Task: estimate the r2SCAN+rVV10 result for Si7C6Ge (R3m) (at 1 GPa).
Answer: lattice constant a 3.048 Å, mean distance to the nearest neighbour 1.916 Å, shortest distance from Ge to its first shell of neighbours 2.485 Å and longest distance from Ge to its first shell of neighbours 2.485 Å

Q: What does DFT (r2SCAN) give for PdCoPt₆Fe₈ (P1̄) (P = 15 GPa)?
A: The lattice constant a is 4.420 Å, the lattice constant b is 6.969 Å, the lattice constant c is 7.003 Å, the density is 14.44 g/cm³, the mean distance to the nearest neighbour is 2.479 Å and the shortest distance from Pt to its first shell of neighbours is 2.476 Å.

Q: What does DFT (r2SCAN) give for NaBiSn2O6 (C2/m)?
A: The energy of formation is -1.53 eV per atom.

Task: estimate the PET-MAD-S 1.6 (machine-learned potential) result for Al₃AgIn₄ (P4/mmm).
Answer: bulk modulus 56 GPa

Q: What does hybrid DFT (HSE06) give for CdBa₂SeO₆ (Fm3̄m)?
A: The energy of formation is -1.77 eV per atom.

Q: What does DFT (r2SCAN) give for Pb₂Sn₂GeSTe₄ (Imm2) (under biaxial strain of -1% in the (001) plane)?
A: The hole mass (harmonic mean over directions) is 0.084 m_e, the energy relative to the unstrained cell is 2.527 meV/atom and the mean in-plane stress, positive in tension is -1.221 GPa.

Task: estimate the M11 result for CrCsSO₆ (P312) (parallel spins).
Answer: calculated band gap 7.45 eV

Q: What does hybrid DFT (HSE06) give for Ba2ZnS3 (Pnma) (+1.6% biaxial strain in the (001) plane)?
A: The mean electron mass is 0.56 electron masses.

Q: What does DFT (r2SCAN) give for CoLiNa₂H₆ (P3̄m1)?
A: The volume is 10.4 Å³ per atom.

Task: estimate the SevenNet-l3i5 (machine-learned potential) result for CrLi₂NaF₆ (R3̄).
Answer: elastic constant C44 22.93 GPa, Poisson's ratio (Hill average) 0.288, longitudinal speed of sound in a polycrystal 5.495 km/s, transverse speed of sound in a polycrystal 3.000 km/s and elastic Debye temperature 438.5 K

Task: estimate the MACE-MPA-0 (machine-learned potential) result for AuCs₅As₂ (R3̄m).
Answer: energy of formation -0.38 eV per atom

Q: What does DFT (r2SCAN) give for PdCo₃Fe (Imm2)?
A: The density of states within about 0.2 eV of the Fermi level is 0.740 states/eV per atom, the spin polarisation near the Fermi level is -64.15 % and the largest spin moment on one atom is 2.872 μB.

Task: estimate the DFT (PBEsol) result for Au₂CuSb (Pmmm).
Answer: energy of formation 0.19 eV per atom

Q: What does DFT (PBEsol) give for BiAsO₄ (I4₁/amd)?
A: The refractive index at 193 nm is 2.124, the extinction coefficient at 193 nm is 1.050, the long-wavelength refractive index (mean over directions) is 2.219 and the birefringence (extraordinary less ordinary index) is 0.133.
Measurements on BiAsO4 (tetrarooseveltite, scheelite type, I41/a) find a refractive index of 2.2 (at 589 nm, mean index).

Q: What does DFT (r2SCAN) give for LaNaO₂ (I4₁/amd)?
A: The energy of formation is -2.96 eV per atom.

Task: estimate the PET-OMat-S (machine-learned potential) result for Al₃Ga₃In₂As₈ (P3m1) (ε_biax = -2.4% in the (101̄0) plane, all other strains zero).
Answer: energy relative to the unstrained cell 13.64 meV/atom and mean in-plane stress, positive in tension -3.809 GPa

Task: estimate the hybrid DFT (HSE06) result for PuRb₂Cl₆ (P3̄m1) (remark: doubtful).
Answer: mean electron mass 3.45 electron masses

Q: What does DFT (PBEsol) give for Sn₄Ti₆Zr (R3̄m) (under biaxial strain of +1% in the (0001) plane)?
A: The calculated band gap is 0.00 eV.

Task: estimate the DFT (r2SCAN) result for Sr₂NaKCl₆ (R3) (under biaxial strain of -1.6% in the (101̄0) plane).
Answer: energy relative to the unstrained cell 1.644 meV/atom and mean in-plane stress, positive in tension -0.436 GPa

Q: What does DFT (PBEsol) give for Cr₂VTiN₄ (Pm) (remark: doubtful: it relaxed to a cell whose proportions differ from the given one's by over 8%)?
A: The density of states within about 0.4 eV of the Fermi level is 0.562 states/eV per atom, the spin polarisation near the Fermi level is 17.93 %, the largest spin moment on one atom is 2.304 μB and the energy relative to the Pmmm order is 5.638 meV/atom.

Q: What does r2SCAN+D3(BJ) give for Ti2Cl3Br3 (Amm2)?
A: The energy of formation is -1.79 eV per atom.

Q: What does DFT (PBEsol) give for Ag₅PO₄F₂ (Amm2) (uniaxial strain ∥ [100]: -1.5%)?
A: The energy relative to the unstrained cell is 0.683 meV/atom and the uniaxial stress, positive in tension is -1.096 GPa.

Task: estimate the DFT (PBEsol) result for Sr5N2Se2 (C2/m).
Answer: volume 25.7 Å³ per atom

Task: estimate the MACE-MPA-0 (machine-learned potential) result for ordered NiSi₀.₂₅Ge₀.₇₅ (Pm) (under biaxial strain of +1.5% in the (010) plane).
Answer: energy relative to the unstrained cell 2.097 meV/atom and mean in-plane stress, positive in tension 1.673 GPa